r2SCAN predicts that phosphorus-site selenium in HfZrAsP (space group P63mc) (1 out of 8) has an a-axis lattice constant of 3.753 Å, a unit-cell parameter c of 12.61 Å, an average bond length at the dopant site (6 nearest neighbors) of 2.691 Å and a change in cell volume per atom of 0.743 %.
PBEsol predicts that RaCd2P2 (space group P-3m1) has a bulk elastic modulus of 56 GPa.
HSE06 gives selenium-site iodine in a sheet of Sn2S3Se (1 out of 6) an E_vac − EF of 5.3 eV.
SevenNet-l3i5 (machine-learned potential) predicts that HfZrBi (space group Pnma) has a Hill-averaged shear modulus GH of 26.99 GPa, a VRH-averaged elastic modulus E of 74.10 GPa, a VRH Poisson's ratio of 0.373, a longitudinal wave velocity of the polycrystalline aggregate of 3.465 km/s, a shear sound speed (polycrystalline) of 1.560 km/s and a θD from the mean sound velocity of 181.9 K.